First-principles data

We ran PBEsol on the (11-20) face of rhombohedral ordered Ca2NCl0.5I0.5 (R-3m) (5.5 Å film) and found that its surface energy is 0.88 J/m². We ran r²SCAN on the (11-20) face of trigonal MgBeZnTe3 (P3m1) (10.6 Å film) and found that its surface energy is 0.29 J/m². We ran r²SCAN on the (1 1 1) face of cubic Ir2Si (Fm-3m) (12.9 Å film) and found that its surface energy is 2.28 J/m². We ran SOGGA on the (1 1 0) face of MnP-type iridium monosilicide (Pnma) (5.6 Å film) (remark: doubtful: it includes the strain energy of another functional's geometry) and found that its surface energy is 2.56 J/m². We ran PET-OMAD-S (machine-learned potential) on the (1 0 0) face of tetragonal MgTi2Pt2 (P4/mbm) (11.3 Å film) and found that its surface energy is 2.10 J/m². When the (1 0 0) face of monoclinic Ta5Ru (C2/m) (4.8 Å film) is calculated with r²SCAN, the surface energy is 3.26 J/m². When the (11-20) surface of Fe3CoNi (R3m) (7.4 Å film) is calculated with PET-OMat-S (machine-learned potential) (remark: not the ground state), the surface energy is 2.37 J/m². When the (110) surface of TaNbWMo (P4mm) (9.0 Å film) is calculated with MACE-MPA-0 (machine-learned potential), the surface energy is 2.74 J/m². We ran EAM (force field) on the (1 0 0) face of orthorhombic AuAg4Al (Cmmm) (7.8 Å film) and found that its surface energy is 1.00 J/m². We ran SevenNet-0 (machine-learned potential) on the (1 0 0) face of tetragonal PuOF (plutonium oxyfluoride) (P4/nmm) (9.8 Å film) and found that its surface energy is 0.70 J/m². We ran r²SCAN on the (0 0 1) face of orthorhombic GdLuO3 (Pnma) (8.4 Å film) (remark: doubtful: it includes the strain energy of another functional's geometry) and found that its surface energy is 1.41 J/m². When the (110) surface of RuB2 (Pmmn) (4.9 Å film) is calculated with r²SCAN, the surface energy is 2.26 J/m².